First-principles data

Compound & Symmetry & Functional & Density ρ [g/cc] & Decomposition energy (negative if stable) [meV/atom] & Cohesive energy per atom [eV/atom] & D(E$_{F}$) [per eV per atom] \\
\hline
In$_{2}$PdSr & #63 & r2SCAN & 7.12 & -28 & 3.37 & 0.40 \\
Al$_{2}$Co$_{3}$Si & #123 & r2SCAN & 6.50 & 10 & 4.86 & 0.34 \\